Within B2GP-PLYP-D3(BJ)//ωB97X-D3(BJ), gaseous InEt (name: ethylindium) (remark: not checked against measurements) is found to have a VIE of 7.18 eV, an IP_ad of 6.88 eV and a vertical electron affinity (VEA) of 0.11 eV.
gaseous RhMe2 (name: dimethylrhodium) was studied in r²SCAN-D4//ωB97X-D3(BJ) (remark: not checked against measurements), where its VIE equals 7.93 eV, its vertical electron affinity (VEA) equals 0.87 eV, its adiabatic electron affinity equals 0.97 eV and its VDE of the anion equals 0.91 eV.
Within CCSD(T)//ωB97X-D3(BJ), gaseous SbCl2I (name: dichloroiodoantimony) (remark: not checked against measurements) is found to have a VIE of 9.74 eV, an IP_ad of 9.63 eV and an adiabatic electron affinity of 1.97 eV.
gaseous Pt(MeCp)Me (name: methyl(methylcyclopentadienyl)platinum) was studied in B2GP-PLYP-D3(BJ)//ωB97X-D3(BJ) (remark: not checked against measurements; a ground state's spin is unsure), where its VIE equals 7.45 eV, its IP_ad equals 6.87 eV, its vertical electron affinity (VEA) equals 0.86 eV and its AEA with rearrangement upon electron attachment equals 1.35 eV.
gaseous Ga(CH2SiMe3)Cl2 (name: dichloro(trimethylsilylmethyl)gallium) was studied in r²SCAN-D4//ωB97X-D3(BJ) (remark: this method's mean absolute error is over its lab check's limit), where its VIE equals 9.54 eV.
Within r²SCAN-D4//ωB97X-D3(BJ), gaseous W(iPr)Cl5 (name: pentachloro(isopropyl)tungsten) (remark: not checked against measurements) is found to have a VIE of 9.20 eV, an adiabatic ionisation potential (AIP) for forming the rearranged cation of 7.21 eV, a vertical electron affinity (VEA) of 3.07 eV, an adiabatic electron affinity of 3.43 eV and a VDE of the anion of 3.56 eV.
gaseous InCl3(PH3) (name: trichloro(phosphine)indium) was studied in PBE0-D3(BJ)//ωB97X-D3(BJ) (remark: not checked against measurements), where its VIE equals 10.47 eV, its vertical electron affinity (VEA) equals 0.52 eV, its adiabatic electron affinity for forming the anion as weakly bound fragments equals 1.85 eV and its VDE (fragmented anion, loosely held together) equals 3.55 eV.
Within ωB97M-V//ωB97X-D3(BJ), gaseous IrHF3 (name: trifluorohydridoiridium) (remark: not checked against measurements; spin-contaminated) is found to have a VIE of 10.96 eV.
Within PBE0-D3(BJ)//ωB97X-D3(BJ), gaseous GeF(NH2)2 (name: diamidofluorogermanium) (remark: not checked against measurements) is found to have a VIE of 8.59 eV, an IP_ad of 7.12 eV, a vertical electron affinity (VEA) of 1.27 eV, an adiabatic electron affinity of 2.02 eV and a VDE of the anion of 2.87 eV.
gaseous BCl(OMe) (name: chloro(methoxo)boron) was studied in CCSD(T)//ωB97X-D3(BJ) (remark: not checked against measurements), where its VIE equals 8.30 eV, its IP_ad equals 6.59 eV, its vertical electron affinity (VEA) equals 0.48 eV, its adiabatic electron affinity equals 0.98 eV and its VDE of the anion equals 1.62 eV.
Within PBE0-D3(BJ)//ωB97X-D3(BJ), gaseous Nb(O)H (name: hydridooxoniobium) (remark: not checked against measurements) is found to have a VIE of 7.75 eV, an IP_ad of 7.66 eV and a vertical electron affinity (VEA) of 0.91 eV.
gaseous InCl2(NHtBu) (name: (tert-butylamido)dichloroindium) was studied in ωB97M-V//ωB97X-D3(BJ) (remark: not checked against measurements), where its VIE equals 9.03 eV, its vertical electron affinity (VEA) equals 0.32 eV, its adiabatic electron affinity equals 1.76 eV and its VDE of the anion equals 2.98 eV.